the orthorhombic BaB$_{2}$Se$_{6}$(001)/rhombohedral KErS$_{2}$(10$\bar{1}$4) interface was studied in r2SCAN+rVV10, where its work per unit area to separate the interface into two free surfaces equals 0.31 J/m^2, its minimum distance across the interface d$_{min}$ equals 3.09 Å and its interface dipole potential equals 0.39 eV.
Within r2SCAN+rVV10, NiAl(110)/HfN(110) (rock salt structure) is found to have a reversible work per unit area to separate the interface into two free surfaces of 3.05 J/m^2, an adhesion work (no more than twice the surface energy of the metal) of 3.05 J/m^2 and an interfacial distance of 2.22 Å.
the rhombohedral SmSI(0001)/orthorhombic RuP$_{2}$(010) interface was studied in r2SCAN+rVV10, where its work per unit area to separate the interface into two free surfaces equals 0.23 J/m^2, its minimum distance across the interface d$_{min}$ equals 3.50 Å and its interface dipole potential equals -0.23 eV.
the pyrochlore Bi$_{2}$Ru$_{2}$O$_{7}$(100)/orthorhombic CrB(010) interface was studied in r2SCAN+rVV10, where its work per unit area to separate the interface into two free surfaces equals 2.59 J/m^2, its minimum distance across the interface d$_{min}$ equals 1.63 Å and its work function difference (Bi$_{2}$Ru$_{2}$O$_{7}$ minus CrB) equals 0.22 eV.
P6/mmm YSi2(10-11) on Cmcm Pd3S(110) was studied in r2SCAN+rVV10, where its work per unit area to separate the interface into two free surfaces equals 3.05 J/m^2, its minimum distance across the interface d$_{min}$ equals 2.26 Å and its work function difference (YSi$_{2}$ minus Pd$_{3}$S) equals -0.86 eV.
Within r2SCAN+rVV10, Al(111)/Ni$_{2}$Si(210) (Co2Si structure) (remark: this method failed its lab check) is found to have a reversible work per unit area to separate the interface into two free surfaces of 2.92 J/m^2, an adhesion work (no more than twice the surface energy of the metal) of 2.06 J/m^2 and a wetting angle of 0 °.
Within r2SCAN+rVV10, the monoclinic Bi$_{2}$Se$_{3}$O$_{10}$(110)/orthorhombic CuSbS$_{2}$(001) interface is found to have a work per unit area to separate the interface into two free surfaces of 0.23 J/m^2, a minimum distance across the interface d$_{min}$ of 2.10 Å and an interface dipole potential of -0.71 eV.
the hexagonal Ni$_{3}$N(0001)/hexagonal NbAu$_{2}$(10$\bar{1}$0) interface was studied in r2SCAN+rVV10, where its work per unit area to separate the interface into two free surfaces equals 4.71 J/m^2, its minimum distance across the interface d$_{min}$ equals 2.42 Å and its work function difference (Ni$_{3}$N minus NbAu$_{2}$) equals 1.10 eV.
Within r2SCAN+rVV10, Pd(111)/Bi$_{2}$O$_{3}$($\bar{1}$01) (bismite structure) (remark: this method failed a lab check: a work of adhesion's change between two substrates) is found to have a reversible work per unit area to separate the interface into two free surfaces of 1.21 J/m^2, an adhesion work (no more than twice the surface energy of the metal) of 1.21 J/m^2 and a wetting angle of 111 °.
Os(0001)/Pd$_{2}$Si(11$\bar{2}$1) (Fe2P structure) was studied in r2SCAN+rVV10, where its reversible work per unit area to separate the interface into two free surfaces equals 4.27 J/m^2, its adhesion work (no more than twice the surface energy of the metal) equals 4.27 J/m^2, its wetting angle equals 80 ° and its interfacial distance equals 1.97 Å.
P-3m1 CaMg2N2(0001) on P63mc InN(0001)A was studied in r2SCAN+rVV10, where its work per unit area to separate the interface into two free surfaces equals 2.34 J/m^2 and its minimum distance across the interface d$_{min}$ equals 2.11 Å.
the cubic PbS(111)/rhombohedral ZnGeO$_{3}$(0001) interface was studied in r2SCAN+rVV10, where its work per unit area to separate the interface into two free surfaces equals 0.76 J/m^2, its minimum distance across the interface d$_{min}$ equals 2.33 Å and its interface dipole potential equals -0.71 eV.